Calculated properties

We ran SOGGA11 on W at the Mo position (site 2 of 2) in Mo3ZrS8 [P-6m2, hexagonal] (substituted fraction x = 1/9) and found that its density of states within about 0.4 eV of the Fermi level is 0.138 states/eV per atom.

We ran r²SCAN on P at the C position in MoVC [Pca21, orthorhombic] (substituted fraction x = 1/8) and found that its substitution energy is 1.46 eV.

We ran r²SCAN+rVV10 on IrRu4Ni3 [P2/m] and found that its volume is 12.5 Å³ per atom.

When a (001)-oriented surface of WNb [P4/nmm, tetragonal] (slab thickness = 6.5 Å) is calculated with r²SCAN+SOC, the density of states within about 0.2 eV of the Fermi level is 1.427 states/eV per atom.